DFT results

We ran PBEsol on HSE06 geometries on Mg-site Tc in rock-salt MgO (charge +1, spin 1, about D4h symmetry, nucleus: Mg with 6 O at 2.07 to 2.14 Å, 3.02 Å from the atom with the most spin, mean of 8 alike) and found that its ²⁵Mg quadrupolar coupling constant C_Q is -1.41 MHz and its integrated spin magnetization in the atom's Voronoi volume is 0.004 electrons. We ran HSE06 on Al-site Mn in rhombohedral perovskite AlLaO3 (lowest-energy configuration for each charge state) (remark: rough, as the host's stress is far from linear; the supercell may bias an open shell's anisotropy; not checked against measurements) and found that its lowest of the three principal elastic dipole components, charge +1, Fermi level pinned to the VBM (positive = lattice dilation) is 0.7 eV, its second-largest principal value of the elastic dipole tensor P_ij at q = +1 with the Fermi level at the valence band edge (positive sign for expansion) is 1.3 eV and its P_max(q = +1, E_F = E_VBM), largest eigenvalue of the elastic dipole tensor (positive = expansion) is 1.3 eV. When the O self-interstitial in HfO2 (No. 29) (total magnetic moment 1 μB for q = +1 and 0 μB for q = 0) is calculated with HSE06 (remark: one charge is never the lowest (negative U)), the transition level ε(+/0) measured from the VBM is 0.79 eV and the transition level ε(+/0) measured down from the CBM is 5.30 eV. When an O atom (bonded to 1 Ga and 3 Zn; 2.44 Å from the defect) at an O vacancy with one H 3.5 Å away (charge -1; as H on metal; the missing O was bonded to 3 In and 1 Zn; the metals nearest to the vacant site are Zn at 1.5 Å, Zn at 1.7 Å, Zn at 1.8 Å, Zn at 2.4 Å and Zn at 3.2 Å) in a-InGaZnO4 is calculated with HSE06 on r2SCAN geometries (remark: such values missed their lab check; a learned potential made the glass; metals trap two of the electrons, and in HSE06 such forms are almost never as stable as charge +1; includes a lasting rearrangement of the glass), the ¹⁷O quadrupolar coupling constant C_Q is 3.40 MHz. We ran r2SCAN on an extra Co atom in amorphous MgAl2O4 (charge +1, mean over cells) (remark: not checked against measurements; a learned potential made the glass) and found that its ΔE‡ for 10 Å migration from the lowest-energy site is 1.80 eV. When an N atom (bonded to 3 Si at 1.75 to 1.95 Å; 2.4 Å from the defect's centre; 3.6 Å into the amorphous Si3N4 from the interface at the N face (000-1) of GaN) at interstitial H (charge +1; 1.9 Å into the amorphous Si3N4 from the interface at the N face (000-1) of GaN) in a stack of Si3N4 on polar-face GaN is calculated with HSE06 ΔSCF (remark: atoms' shifts narrowly missed their lab check; one small model of the interface; includes this model's interface dipole), the N 1s BE shift (reference: mean line position inside defect-free GaN) is 1.31 eV. We ran PBEsol on an ordered alloy with Ir substituting for 1 of 16 Mo atoms in Mo (No. 229) (neutral Mo15Ir supercell, space group Pm-3m, uniaxial tension along [100], transverse stresses relaxed) and found that its σ_true (tension, ε = 12.5%) is 23.0 GPa and its σ_true (tension, ε = 15%) is 19.8 GPa. We ran harmonic transition-state theory on optB88-vdW//rev-vdW-DF2 on the reaction SiH3N(CH3)2* → N(CH3)2* + SiH3* on Ru/Si-terminated CsCl-type RuSi(110) precovered with 4.1 N(CH3)2 per nm² (0.97 nm² cell) (remark: the same calculation in rev-vdW-DF2 missed its lab check on clean surfaces' barriers; the surface itself rearranges; the layer rearranges into a higher form than its reference, and a lower one may exist; a pose with a barely broken bond is lower; an adsorbed state may be short-lived; the saddle has no imaginary mode on a rigid slab; may be too fast, as any rise to the separated fragments isn't counted; further bonds break past the saddle) and found that its log10 of the forward rate constant in s⁻¹ at 200 °C is -6.0, its log10 of the forward rate constant in s⁻¹ at 300 °C is -3.0 and its log10 of the forward rate constant in s⁻¹ at 400 °C is -0.8.